DFT-r2SCAN predicts that α-Ti₃SiC₂ has an unscreened free-carrier plasma energy ħω_p of 4.29 eV, a minimum unscreened ħω_p over polarizations of 4.02 eV, a lowest bulk plasmon energy of 18.20 eV, a solar absorptance of an opaque sample of 46 %, a luminous transmittance T_lum for a 10 nm thin film of 22 % and a width of the hyperbolic frequency range of 0.00 eV.

DFT-r2SCAN gives Mg2Rh3Ga2 [C2/m] an unscreened free-carrier plasma energy ħω_p of 4.86 eV, a minimum unscreened ħω_p over polarizations of 4.06 eV, a lowest bulk plasmon energy of 16.97 eV, a LSPR quality factor −ε′/ε″ (λ = 633 nm) of 0.14, a solar absorptance of an opaque sample of 41 % and a luminous transmittance T_lum for a 10 nm thin film of 28 %.

DFT-r2SCAN predicts that tetragonal Ca₂Pd₄AlSi₃ [P-4m2, no. 115] has an unscreened free-carrier plasma energy ħω_p of 5.15 eV, a minimum unscreened ħω_p over polarizations of 4.45 eV, a lowest bulk plasmon energy of 14.74 eV, a LSPR quality factor −ε′/ε″ (λ = 633 nm) of 0.93, a solar absorptance of an opaque sample of 31 % and a luminous transmittance T_lum for a 10 nm thin film of 40 %.

DFT-r2SCAN predicts that orthorhombic CrFe [Cmme, no. 67] has an unscreened free-carrier plasma energy ħω_p of 4.61 eV, a minimum unscreened ħω_p over polarizations of 1.80 eV, a lowest bulk plasmon energy of 10.31 eV, a LSPR quality factor −ε′/ε″ (λ = 633 nm) of 0.01, a solar absorptance of an opaque sample of 34 % and a luminous transmittance T_lum for a 10 nm thin film of 13 %.

DFT-r2SCAN gives MoGa5 [R-3c] an unscreened free-carrier plasma energy ħω_p of 4.49 eV, a minimum unscreened ħω_p over polarizations of 4.36 eV, a lowest bulk plasmon energy of 15.36 eV, a solar absorptance of an opaque sample of 44 %, a luminous transmittance T_lum for a 10 nm thin film of 16 % and a width of the hyperbolic frequency range of 0.00 eV.

DFT-r2SCAN gives HfWMn2 [P4/mmm] an unscreened free-carrier plasma energy ħω_p of 4.27 eV, a minimum unscreened ħω_p over polarizations of 4.20 eV, a lowest bulk plasmon energy of 21.21 eV, a solar absorptance of an opaque sample of 43 %, a luminous transmittance T_lum for a 10 nm thin film of 11 % and a width of the hyperbolic frequency range of 0.00 eV.

DFT-r2SCAN gives tetragonal La₂Ni₂In [P4/mbm, no. 127] an unscreened free-carrier plasma energy ħω_p of 3.61 eV, a minimum unscreened ħω_p over polarizations of 3.35 eV, a lowest bulk plasmon energy of 12.28 eV, a LSPR quality factor −ε′/ε″ (λ = 633 nm) of 0.14, a solar absorptance of an opaque sample of 39 % and a luminous transmittance T_lum for a 10 nm thin film of 24 %.

DFT-r2SCAN predicts that monoclinic Ga₅Al₇ [C2/m, no. 12] has an unscreened free-carrier plasma energy ħω_p of 10.33 eV, a minimum unscreened ħω_p over polarizations of 10.03 eV, a lowest bulk plasmon energy of 14.80 eV, a LSPR quality factor −ε′/ε″ (λ = 633 nm) of 4.1, a solar absorptance of an opaque sample of 6 % and a luminous transmittance T_lum for a 10 nm thin film of 8 %.

DFT-r2SCAN predicts that Sc2PdB6 [Pbam] has an unscreened free-carrier plasma energy ħω_p of 2.58 eV, a minimum unscreened ħω_p over polarizations of 2.01 eV, a lowest bulk plasmon energy of 19.91 eV, a solar absorptance of an opaque sample of 49 %, a luminous transmittance T_lum for a 10 nm thin film of 28 % and a width of the hyperbolic frequency range of 0.00 eV.

DFT-r2SCAN predicts that cubic Ca₄Pt [Pm-3m, no. 221] has an unscreened free-carrier plasma energy ħω_p of 3.31 eV, a lowest bulk plasmon energy of 7.01 eV, a LSPR quality factor −ε′/ε″ (λ = 633 nm) of 1.4, a solar absorptance of an opaque sample of 34 %, a luminous transmittance T_lum for a 10 nm thin film of 58 % and an absorptive part ε_2 of the interband dielectric function averaged from 800 to 2500 nm of 33.

DFT-r2SCAN gives NiRu3P2 [Pmc21] an unscreened free-carrier plasma energy ħω_p of 2.48 eV, a minimum unscreened ħω_p over polarizations of 2.17 eV, a solar absorptance of an opaque sample of 43 %, a luminous transmittance T_lum for a 10 nm thin film of 20 %, a width of the hyperbolic frequency range of 0.00 eV and an absorptive part ε_2 of the interband dielectric function averaged from 800 to 2500 nm of 44.

DFT-r2SCAN gives tetragonal LaIr₄Si₂ [P4₂/mnm, no. 136] an unscreened free-carrier plasma energy ħω_p of 3.59 eV, a minimum unscreened ħω_p over polarizations of 2.90 eV, a lowest bulk plasmon energy of 16.24 eV, a solar absorptance of an opaque sample of 46 %, a luminous transmittance T_lum for a 10 nm thin film of 17 % and a width of the hyperbolic frequency range of 0.00 eV.

DFT-r2SCAN gives monoclinic AgCu₂TeS [P2₁/m, no. 11] an unscreened free-carrier plasma energy ħω_p of 2.78 eV, a minimum unscreened ħω_p over polarizations of 1.88 eV, a lowest bulk plasmon energy of 1.74 eV, a spectral width of the transmission window above the plasmon of 0.00 eV, a solar absorptance of an opaque sample of 61 % and a luminous transmittance T_lum for a 10 nm thin film of 69 %.

DFT-r2SCAN predicts that monoclinic Mo₂P₃ [C2/m, no. 12] has an unscreened free-carrier plasma energy ħω_p of 2.74 eV, a minimum unscreened ħω_p over polarizations of 1.77 eV, a lowest bulk plasmon energy of 22.08 eV, a solar absorptance of an opaque sample of 52 %, a luminous transmittance T_lum for a 10 nm thin film of 29 % and a width of the hyperbolic frequency range of 0.00 eV.

DFT-r2SCAN gives orthorhombic Ti₆NbRh₅ [Immm, no. 71] an unscreened free-carrier plasma energy ħω_p of 3.71 eV, a minimum unscreened ħω_p over polarizations of 2.96 eV, a lowest bulk plasmon energy of 11.75 eV, a LSPR quality factor −ε′/ε″ (λ = 633 nm) of 0.16, a solar absorptance of an opaque sample of 38 % and a luminous transmittance T_lum for a 10 nm thin film of 17 %.

r2SCAN+rVV10 predicts that La4PtPTe2 [P2/m] has an unscreened free-carrier plasma energy ħω_p of 2.25 eV, a minimum unscreened ħω_p over polarizations of 1.73 eV, a lowest bulk plasmon energy of 13.89 eV, a solar absorptance of an opaque sample of 66 %, a luminous transmittance T_lum for a 10 nm thin film of 57 % and a width of the hyperbolic frequency range of 0.00 eV.

r2SCAN+U gives orthorhombic Cu₃MnO₆ [Cmmm, no. 65] an unscreened free-carrier plasma energy ħω_p of 1.56 eV, a minimum unscreened ħω_p over polarizations of 0.68 eV, a lowest bulk plasmon energy of 6.32 eV, a solar absorptance of an opaque sample of 61 %, a luminous transmittance T_lum for a 10 nm thin film of 36 % and a width of the hyperbolic frequency range of 0.07 eV.

DFT-r2SCAN predicts that tetragonal La₃Y₄Ag [P4/mmm, no. 123] has an unscreened free-carrier plasma energy ħω_p of 2.98 eV, a minimum unscreened ħω_p over polarizations of 1.21 eV, a lowest bulk plasmon energy of 10.68 eV, a LSPR quality factor −ε′/ε″ (λ = 633 nm) of 0.25, a solar absorptance of an opaque sample of 40 % and a luminous transmittance T_lum for a 10 nm thin film of 25 %.

DFT-r2SCAN gives Cu3Au5 [Cmmm] an unscreened free-carrier plasma energy ħω_p of 7.40 eV, a minimum unscreened ħω_p over polarizations of 7.29 eV, a LSPR quality factor −ε′/ε″ (λ = 633 nm) of 1.2, a solar absorptance of an opaque sample of 23 %, a luminous transmittance T_lum for a 10 nm thin film of 43 % and a width of the hyperbolic frequency range of 0.00 eV.

DFT-r2SCAN gives hexagonal YRu₃Si₂ [P6/mmm, no. 191] an unscreened free-carrier plasma energy ħω_p of 5.43 eV, a minimum unscreened ħω_p over polarizations of 3.00 eV, a lowest bulk plasmon energy of 19.31 eV, a LSPR quality factor −ε′/ε″ (λ = 633 nm) of 0.58, a solar absorptance of an opaque sample of 36 % and a luminous transmittance T_lum for a 10 nm thin film of 37 %.

DFT-r2SCAN gives tetragonal RuRh₆Zn [P4/mmm, no. 123] an unscreened free-carrier plasma energy ħω_p of 5.61 eV, a minimum unscreened ħω_p over polarizations of 3.97 eV, a lowest bulk plasmon energy of 8.69 eV, a LSPR quality factor −ε′/ε″ (λ = 633 nm) of 0.90, a solar absorptance of an opaque sample of 21 % and a luminous transmittance T_lum for a 10 nm thin film of 10 %.

DFT-r2SCAN predicts that Zr3Pt2Ga4 [C2/m] has an unscreened free-carrier plasma energy ħω_p of 2.62 eV, a minimum unscreened ħω_p over polarizations of 1.98 eV, a lowest bulk plasmon energy of 16.22 eV, a solar absorptance of an opaque sample of 45 %, a luminous transmittance T_lum for a 10 nm thin film of 23 % and a width of the hyperbolic frequency range of 0.00 eV.

DFT-r2SCAN gives hexagonal Nb₄AuC₂Se [P-6m2, no. 187] an unscreened free-carrier plasma energy ħω_p of 3.41 eV, a minimum unscreened ħω_p over polarizations of 2.40 eV, a lowest bulk plasmon energy of 20.00 eV, a LSPR quality factor −ε′/ε″ (λ = 633 nm) of 0.03, a solar absorptance of an opaque sample of 40 % and a luminous transmittance T_lum for a 10 nm thin film of 24 %.

DFT-r2SCAN predicts that tetragonal MgRh₄ [I4/m, no. 87] has an unscreened free-carrier plasma energy ħω_p of 3.60 eV, a minimum unscreened ħω_p over polarizations of 3.41 eV, a lowest bulk plasmon energy of 8.35 eV, a LSPR quality factor −ε′/ε″ (λ = 633 nm) of 0.58, a solar absorptance of an opaque sample of 26 % and a luminous transmittance T_lum for a 10 nm thin film of 11 %.

DFT-r2SCAN gives orthorhombic Ca₂Ag₄Ga₅ [Immm, no. 71] an unscreened free-carrier plasma energy ħω_p of 4.40 eV, a minimum unscreened ħω_p over polarizations of 3.05 eV, a lowest bulk plasmon energy of 11.55 eV, a LSPR quality factor −ε′/ε″ (λ = 633 nm) of 0.54, a solar absorptance of an opaque sample of 34 % and a luminous transmittance T_lum for a 10 nm thin film of 25 %.

DFT-r2SCAN predicts that orthorhombic Fe₂CoB₂ [Immm, no. 71] has an unscreened free-carrier plasma energy ħω_p of 5.19 eV, a minimum unscreened ħω_p over polarizations of 4.48 eV, a lowest bulk plasmon energy of 23.45 eV, a LSPR quality factor −ε′/ε″ (λ = 633 nm) of 0.11, a solar absorptance of an opaque sample of 40 % and a luminous transmittance T_lum for a 10 nm thin film of 23 %.

DFT-r2SCAN gives tetragonal Zr₂AgGe₂ [P4/mbm, no. 127] an unscreened free-carrier plasma energy ħω_p of 2.59 eV, a minimum unscreened ħω_p over polarizations of 1.90 eV, a lowest bulk plasmon energy of 16.26 eV, a solar absorptance of an opaque sample of 51 %, a luminous transmittance T_lum for a 10 nm thin film of 24 % and a width of the hyperbolic frequency range of 0.00 eV.

r2SCAN+rVV10 predicts that tetragonal Y₃Te₂S [I4/mmm, no. 139] has an unscreened free-carrier plasma energy ħω_p of 3.89 eV, a minimum unscreened ħω_p over polarizations of 0.99 eV, a lowest bulk plasmon energy of 2.24 eV, a spectral width of the transmission window above the plasmon of 0.00 eV, a LSPR quality factor −ε′/ε″ (λ = 633 nm) of 0.39 and a solar absorptance of an opaque sample of 46 %.

DFT-r2SCAN predicts that cubic Sr₄MgRh₃O₁₂ [Im-3m, no. 229] has an unscreened free-carrier plasma energy ħω_p of 2.49 eV, a lowest bulk plasmon energy of 1.14 eV, a spectral width of the transmission window above the plasmon of 0.00 eV, a solar absorptance of an opaque sample of 62 %, a luminous transmittance T_lum for a 10 nm thin film of 57 % and an absorptive part ε_2 of the interband dielectric function averaged from 800 to 2500 nm of 15.

DFT-r2SCAN gives monoclinic Rh₂SnAs [P2₁/m, no. 11] an unscreened free-carrier plasma energy ħω_p of 3.54 eV, a minimum unscreened ħω_p over polarizations of 2.50 eV, a lowest bulk plasmon energy of 19.04 eV, a solar absorptance of an opaque sample of 47 %, a luminous transmittance T_lum for a 10 nm thin film of 23 % and a width of the hyperbolic frequency range of 0.00 eV.

DFT-r2SCAN gives TiNbCAs [P-6m2] an unscreened free-carrier plasma energy ħω_p of 2.34 eV, a minimum unscreened ħω_p over polarizations of 2.19 eV, a lowest bulk plasmon energy of 21.12 eV, a solar absorptance of an opaque sample of 45 %, a luminous transmittance T_lum for a 10 nm thin film of 24 % and a width of the hyperbolic frequency range of 0.00 eV.

DFT-r2SCAN predicts that rhombohedral Sc₄Ir₂Pt [R-3m, no. 166] has an unscreened free-carrier plasma energy ħω_p of 4.11 eV, a lowest bulk plasmon energy of 12.31 eV, a LSPR quality factor −ε′/ε″ (λ = 633 nm) of 0.01, a solar absorptance of an opaque sample of 46 %, a luminous transmittance T_lum for a 10 nm thin film of 23 % and a width of the hyperbolic frequency range of 0.00 eV.